Computed values

We ran revM11 on Ba3SrPd4Te4 in C2 (+0.75% biaxial strain in the (010) plane) and found that its computed energy band gap is 4.9 eV. We ran PBEsol on H8 Pb8 Se1 Te3 in C2/m, No. 12 and found that its atomic volume is 19 Å3/atom. When Al1 Cd4 O7 Sc1 in P63/mmc, No. 194 (keeping the Zn4ScAlO7 lattice) is calculated with HSE06, the computed minimum direct band gap is 2.260 eV. We ran r2SCAN on Mn1 Pd4 Sc5 in P4/mmm, No. 123 and found that its bulk modulus B0 is 101 GPa. When ordered Si0.5Ge0.5S2 in I-4, No. 82 (-3% (100) biaxial strain) is calculated with HSE06, the length of lattice vector c is 8.563 Å, the mass per unit volume is 2.833 g/cm^3, the average nearest-neighbor distance is 2.134 Å, the minimum first-shell coordination distance d_min of Si is 2.115 Å, the maximum first-shell Si–neighbour separation r_max is 2.124 Å and the out-of-plane strain normal to (100) is 1.390 %. When Sr2Ni2SnSi3 in Cm is calculated with vdW-DF-C09, the density of electronic states g(E) within roughly 0.4 eV on either side of the Fermi level is 0.455 states/eV per atom. When Al1 Se1 Zr3 in Cmcm, No. 63 is calculated with PET-OMAD-S (machine-learned potential), the lowest zone-center optical phonon frequency (negative if imaginary) is 67.29 cm-1. When ilmenite CdTiO3 in R-3 (at 8 GPa) is calculated with r2SCAN, the unit-cell edge length a is 5.207 Å, the length of lattice vector c is 14.57 Å, the mass per unit volume is 6.063 g/cm^3, the average nearest-neighbor distance is 1.939 Å, the minimum first-shell coordination distance d_min of Cd is 2.191 Å and the maximum first-shell Cd–neighbour separation r_max is 2.379 Å. When CdTiO3 (E2_2 (ilmenite type), R-3) at ambient pressure is measured, a = 5.26, c = 14.94 Å. When CdTiO3 (ilmenite, R-3) at ambient pressure is measured, the density is 5.8 g/cm³. When Ag1 P1 Ru1 in F-43m, No. 216 is calculated with PBEsol, the enthalpy of formation is 0.0 eV atom⁻¹. When high-temperature hexagonal BaAl2O4 (-1.2% (0001) biaxial strain) is calculated with optPBE-vdW, the energy difference ΔE with respect to the unstrained lattice is 2.797 meV atom⁻¹ and the avg. in-plane stress (+ = tension) is -2.247 GPa. We ran rVV10 on Pb1 S2 Sn1 in Amm2, No. 38 ((001) plane strained biaxially by +1%, remaining dimensions unchanged) and found that its hole effective mass (harmonic mean over directions) is 0.244 mₑ, its energy difference ΔE with respect to the unstrained lattice is 2.002 meV atom⁻¹ and its avg. in-plane stress (+ = tension) is 1.199 GPa. When Mg2HgCdSe4 in P3m1 is calculated with HSE06, the atomic volume is 28 Å3/atom.